Computed values

[r2SCAN] tetragonal ThZrF8 (space group P-42m): density = 6.20 g/cm³, energy above competing phases = 33 meV/atom, cohesive energy = 6.09 eV/atom
[r2SCAN] tetragonal Na2AuN3 (space group I4/mmm): density = 5.65 g/cm³, energy above competing phases = 66 meV/atom, cohesive energy = 3.46 eV/atom, states at Fermi level = 0.43 per eV per atom
[r2SCAN+U] RbLiNiF6 (space group F-43m): density = 3.57 g/cm³, energy above competing phases = 85 meV/atom
[r2SCAN] tetragonal LaTcRuSi2 (space group I-4m2): density = 7.18 g/cm³, energy above competing phases = 4 meV/atom, states at Fermi level = 0.51 per eV per atom